Computed values

* a-InGaZnO4, Zn atom (bonded to 4 O; to 3 O without the defect; 3.08 Å from the defect) at an O vacancy holding one H (charge -1; as H on metal; the missing O was bonded to 2 Ga and 1 Zn; nearest metals Ga at 1.9 Å, Zn at 2.1 Å, Ga at 2.7 Å, Ga at 3.1 Å and Zn at 3.4 Å): HSE06 on r2SCAN geometries (remark: such values missed their lab check; a learned potential made the glass; it may ionize in a larger cell; metals trap two of the electrons, and in HSE06 such forms are almost never as stable as charge +1) quadrupole coupling C_Q of ⁶⁷Zn 43.2 MHz